Computed values

* V_GaH_3 complex near the Al2SiO5/GaN(0001) interface, 3.5 Å deep in GaN, interface 1, Ga-face (0001) GaN/Al2SiO5: HISS (remark: one site in one model; includes a wider rearrangement of the stack; not checked against measurements) passivation energy gain relative to 3 free H atoms (positive = bound), for charge +1 both with and without the added atoms 12.85 eV
* a Si vacancy with added 3 H near the interface of HfO2/SiO2 on Si(001), 3.0 Å into the Si from interface 1, the upper (001) face of Si against SiO2: HSE06 (remark: one site in one model; not checked against measurements) binding energy w.r.t. 3 gas-phase H atoms (positive when bound), Fermi level at the conduction band edge of Si 8.79 eV
* Si vacancy with added 3 H near the interface of nitrided SiO2 on 4H-SiC(11-20), distance 2.2 Å from interface 1 into 4H-SiC: r²SCAN (remark: one site in one model; a nearby site is lower; a lower state of another sort isn't counted; not checked against measurements) binding energy (positive if bound) relative to 3 free H atoms (Fermi level at the CBM of 4H-SiC) 11.65 eV
* V_GaH_3 complex near the Al2O3/GaN(0001) interface, 0.8 Å deep in GaN, interface 1, Ga-face (0001) GaN/Al2O3: HISS (remark: one site in one model; the defect moves or rebonds away from this site; includes a wider rearrangement of the stack; not checked against measurements) passivation energy gain relative to 3 free H atoms (positive = bound), for charge +3 both with and without the added atoms 10.73 eV, passivation energy gain relative to 3 free H atoms (positive = bound), for charge +2 both with and without the added atoms 10.73 eV, passivation energy gain relative to 3 free H atoms (positive = bound), for charge +1 both with and without the added atoms 12.96 eV